Computed values

With PBEsol, we obtain for Ba<sub>4</sub>Zn<sub>2</sub>AsP<sub>3</sub> (Cm) an effective mass of electrons of 0.40 mₑ. With SOGGA, we obtain for MgZn<sub>2</sub>S<sub>2</sub>Se (I-4m2) an effective mass of electrons of 0.17 mₑ.